C6H7NO3 (space group P21/m) by HISS (remark: doubtful) -> harmonic mean of the directional hole effective masses 2.612 m0
SrBaSTe (space group R3m) by DFT-PBEsol -> harmonic mean of the directional hole effective masses 0.443 m0, G_VRH 23.47 GPa, Young's modulus (Voigt–Reuss–Hill average) 58.97 GPa, C11 68.25 GPa, C12 22.67 GPa
NaCu3ZrSe2S2 (space group Cmm2) by vdW-DF-cx -> harmonic mean of the directional hole effective masses 1.034 m0
SnH3Br (space group Cmc21) by r2SCAN-L -> harmonic mean of the directional hole effective masses 1.482 m0
BaSiN2O8 (space group C2/m) by mBJ (remark: doubtful) -> harmonic mean of the directional hole effective masses 1.944 m0
BiBa2KO5 (space group Immm), -0.5% biaxial strain in the (010) plane by SG4 (remark: doubtful) -> harmonic mean of the directional hole effective masses 1.791 m0
SnSeO (space group P31), +1% biaxial strain in the (0001) plane, other dimensions held by DFT (LDA) -> harmonic mean of the directional hole effective masses 1.311 m0
LaH2Br (space group R-3m), +1.5% shear strain between [11-20] and [0001] by r2SCAN+D3(BJ) -> harmonic mean of the directional hole effective masses 0.565 m0, E_strain 0.121 meV/atom, shear stress component 0.139 GPa